First-principles data

With HSE06 hybrid DFT, we obtain for the P_O defect in rhombohedral V2O3 (1 in every 24 substituted) (remark: doubtful: it includes the strain energy of another functional's geometry) a substitution energy of 7.65 eV. With DFT (PBEsol), we obtain for the B_Si defect (site 3 of 4) in Ge5Si2 (Cm, monoclinic) (1 in every 12 substituted) (remark: doubtful) a substitution energy of 0.84 eV. Calculations on the Pd_Y defect in YB6 (Pm-3m, cubic) (1 in every 4 substituted) with r2SCAN meta-GGA (remark: doubtful) yield a substitution energy of 3.92 eV. With PET-OMAD-S (machine-learned potential), we obtain for Sb substituting for Sc (15-fold site) in Sc5Si3 (P63/mcm) (1 in 20) a substitution energy of 1.26 eV. Calculations on the Nb_Ti defect in ordered Hf0.5Ti0.5B2 (I-4m2, tetragonal) (1 in every 9 substituted) with MS-PBEl (remark: doubtful: it includes the strain energy of another functional's geometry) yield a substitution energy of 0.52 eV. Calculations on the Pb_Mg defect in Mg2Pd3Sn3 (P63/mcm, hexagonal) (1 in every 8 substituted) with PET-MAD-S 1.6 (machine-learned potential) yield a substitution energy of 1.45 eV. Calculations on the In_Mg defect in Mg3RhPd2Ga3 (P-62m, hexagonal) (1 in every 9 substituted) with DFT (PBEsol) yield a substitution energy of 0.39 eV. Calculations on the Sn_In defect in ScZr9In2 (P4/mmm, tetragonal) (1 in every 4 substituted) with HSE06 hybrid DFT yield a substitution energy of -0.55 eV. Calculations on the Ag_Zn defect in ordered Cd0.25Hg0.5Zn0.25Te (P-42m, tetragonal) (1 in every 4 substituted) with SOGGA11 yield a substitution energy of 1.16 eV. Calculations on Pt substituting for Rh in RhBO3 (R-3c) (1 in 8) with HSE06 hybrid DFT (remark: doubtful: it includes the strain energy of another functional's geometry) yield a substitution energy of 2.82 eV. Calculations on Al substituting for In in Ni3In (P63/mmc) (1 in 6) with vdW-DF-cx (remark: doubtful: it includes the strain energy of another functional's geometry) yield a substitution energy of -1.30 eV. Calculations on Ag substituting for Pb (site 1 of 2) in Pb7SnS8 (I4/mmm) (1 in 14) with DFT-LDA (remark: doubtful: it includes the strain energy of another functional's geometry) yield a substitution energy of 1.34 eV. With DFT-LDA, we obtain for the Br_O defect in α-Ga2O3 (R-3c, rhombohedral) (1 in every 24 substituted) (remark: doubtful: it includes the strain energy of another functional's geometry) a substitution energy of 7.20 eV. Calculations on the Re_Cr defect in C11b Cr2Al (1 in every 18 substituted) with MACE-MPA-0 (machine-learned potential) yield a substitution energy of -0.11 eV. Calculations on the Al_Zn defect in Mg2ZnO3 (P42/mmc, tetragonal) (1 in every 8 substituted) with DFT (PBEsol) (remark: doubtful) yield a substitution energy of -2.71 eV. With r2SCAN meta-GGA, we obtain for Co substituting for Ni (5-fold site) in ScNi2Ge3 (Fmmm) (1 in 8) a substitution energy of 0.44 eV. Calculations on Te substituting for Se in MgAl2Se4 (I-42m) (1 in 20) with HSE06 hybrid DFT yield a substitution energy of 0.85 eV. Calculations on Cd substituting for Al in Ac2VAlO6 (Fm-3m) (1 in 4) with r2SCAN meta-GGA (remark: doubtful) yield a substitution energy of 6.13 eV. Calculations on the Ge_Si defect in TiTa2Si2 (P4/mbm, tetragonal) (1 in every 12 substituted) with HSE06 hybrid DFT yield a substitution energy of 0.66 eV. With HSE06 hybrid DFT, we obtain for the Rh_Al defect in RuAl2 (I4/mmm, tetragonal) (1 in every 18 substituted) (remark: doubtful: it includes the strain energy of another functional's geometry) a substitution energy of 0.77 eV. With DFT (PBEsol), we obtain for the Cu_Al defect (next to 8 Al and 4 Mn) in Mn5Al8 (R3m, rhombohedral) (1 in every 16 substituted) (remark: doubtful) a substitution energy of 0.22 eV. Calculations on the In_Ir defect in FeIr3 (Pm-3m, cubic) (1 in every 24 substituted) with r2SCAN meta-GGA yield a substitution energy of 0.40 eV. Calculations on Pb substituting for Si in Y5Si3 (P63/mcm) (1 in 12) with optB86b-vdW (remark: doubtful: it includes the strain energy of another functional's geometry) yield a substitution energy of 0.67 eV. Calculations on Pb substituting for In (site 1 of 2) in YZnIn6 (P4/mmm) (1 in 24) with r2SCAN+SOC (remark: doubtful: it includes the strain energy of another functional's geometry) yield a substitution energy of 0.15 eV.